DFT results

With optB88-vdW, we obtain for GeTi3O8 (C222, orthorhombic) a calculated E_g of 2.33 eV. Calculations on RbNbO3 (Amm2) (on the lattice of KNbO3) with PBEsol yield a calculated E_g of 1.89 eV. Calculations on CaLuScTe2Se2 (P2/m) with revPBE yield a calculated E_g of 0.56 eV. Calculations on GaAlPSb (R3m) with PBEsol yield a calculated E_g of 0.39 eV. Calculations on Au4NF (P-43m, cubic) (at a pressure of 10 GPa) with r2SCAN (remark: doubtful: so small a gap may close between the k-points) yield a calculated E_g of 0.09 eV. With HSE06@PBE, we obtain for CaCN2 (R-3m, rhombohedral) a calculated E_g of 4.81 eV. Calculations on Hf2ZrO6 (P-3m1) with PBE yield a calculated E_g of 3.50 eV. Calculations on HfTiO4 (C2/m) (+3% biaxial strain in the (001) plane) with B3LYP+D3(BJ)-ATM yield a calculated E_g of 5.12 eV. In experiments on HfTiO4 (orthorhombic, Pbcn), the optical gap is 3.42 eV (film, annealed, indirect allowed transition, XPS Hf:Ti 0.38:0.62, optical absorption). With r2SCAN, we obtain for MnFePd3Ni3 (Pmmm) (at 4.5 GPa) a calculated E_g of 0.00 eV. Calculations on PbSnSeTe (R3m, rhombohedral) (at a pressure of 3 GPa) with GLLB-SC yield a calculated E_g of 0.22 eV. With PBEsol+D3(BJ)-ATM, we obtain for KBaSnBiO6 (F-43m) (at 12 GPa) a calculated E_g of 0.00 eV. Calculations on Hf2S3O (P21, monoclinic) ((100) in-plane biaxial strain of -2.4%) with PBE yield a calculated E_g of 1.24 eV.